Calculated properties

compound & space group & system & method & remark & result \\
\hline
Sc₄Au₄CuAg₃ & I4mm & - & PET-MAD-S 1.6 (machine-learned potential) & - & transverse speed of sound in a polycrystal 1.968 km/s; elastic Debye temperature 250.2 K \\
Nb₂WC₂ & R3m & - & optB88-vdW & - & density of states within about 0.2 eV of the Fermi level 0.519 states/eV per atom \\
Na₂BaSnO₄ & I-42m & - & r2SCAN & - & volume 16.0 Å³/atom \\
SrBi₂Ga₂O₇ & R32 & - & HSE06 & - & calculated smallest direct gap 4.582 eV \\
Cs₂KNb₃O₉ & P3m1 & - & HSE06 & - & calculated band gap 4.27 eV \\
magnesium metastannate & Amm2 & - & B3LYP & - & volume 17.0 Å³/atom \\
ZrAs2O6F2 & P-3m1 & at 6 GPa & r²SCAN+D3(BJ) & without LO-TO splitting & highest zone-center phonon 1043 cm-1 \\
In₂CuSn & Pm & - & PBEsol & - & density of states within about 0.2 eV of the Fermi level 0.363 states/eV per atom; mean Fermi velocity 8.902 10⁵ m/s \\